DFT results

| formula | symmetry | case | method | remark | result |
|---|---|---|---|---|---|
| La2Pd4Pt3AuAg2 | Pm | - | PET-MAD-S 1.6 (machine-learned potential) | - | bulk modulus 120 GPa |
| gamma-TiCu | P4/nmm | shear strain of +4.5% between the [100] and [001] directions | PET-OMAD-S (machine-learned potential) | without LO-TO splitting | highest zone-center phonon frequency 308 cm⁻¹ |
| LaCuMnGe2 | I-4m2 | - | HSE | - | calculated band gap 0.00 eV |
| CdIn2GeO6 | R3 | - | r²SCAN | - | mean electron effective mass 0.20 electron masses |
| CaC2 | P42/mnm | - | DFT-LDA | - | lowest optical phonon at the zone centre (negative if imaginary) -103.7 cm⁻¹ |
| Sr2Zn3Al | P-6m2 | - | GGA-PBEsol | - | volume 24.4 Å³ per atom |
| AcScSO6 | P312 | - | r2SCAN+D3(BJ) | without LO-TO splitting | highest zone-center phonon frequency 752 cm⁻¹ |
| Ti2Pt2NiCuAl2 | P-4m2 | uniaxially strained by -3% along [001], zero transverse strain | MACE-MPA-0 (machine-learned potential) | without LO-TO splitting | highest zone-center phonon frequency 330 cm⁻¹ |
| LaRu | Pm-3m | using the YRu cell parameters | r²SCAN | - | mean distance to the nearest neighbour 2.938 Å; mean distance from the La site to its 8 nearest neighbours 2.938 Å |
| Zr4Ta4Al3Ga | Amm2 | - | PET-OMAD-S (machine-learned potential) | - | formation energy -0.32 eV per atom |
| LiIn3Mn4Sn4 | I4mm | - | HSE12s | - | volume 23.6 Å³ per atom |
| TiNbSb | I4/mmm | - | GGA-PBEsol | - | bulk modulus 134 GPa |